AlCTi<sub>2</sub> in P6<sub>3</sub>/mmc, hexagonal, bound He–vacancy pair, with the vacancy on the C site,; r2SCAN (remark: not checked against measurements); log₁₀(N<sub>vac</sub>/N<sub>host</sub>) for a trapped He fraction of 0.5 at T = 100 °C -2.5; log₁₀(N<sub>vac</sub>/N<sub>host</sub>) for a trapped He fraction of 0.5 at T = 400 °C -1.5; log₁₀(N<sub>vac</sub>/N<sub>host</sub>) for a trapped He fraction of 0.5 at T = 800 °C -1.1
Ni2Si in Pnma, He trapped at a vacancy of Ni, the lowest of the inequivalent Ni sites; PBEsol on rescaled r²SCAN geometries (remark: not checked against measurements; includes the vacancy's move to another kind of site); log₁₀(N<sub>vac</sub>/N<sub>host</sub>) for a trapped He fraction of 0.5 at T = 100 °C -40.4; log₁₀(N<sub>vac</sub>/N<sub>host</sub>) for a trapped He fraction of 0.5 at T = 400 °C -22.6; log₁₀(N<sub>vac</sub>/N<sub>host</sub>) for a trapped He fraction of 0.5 at T = 800 °C -14.4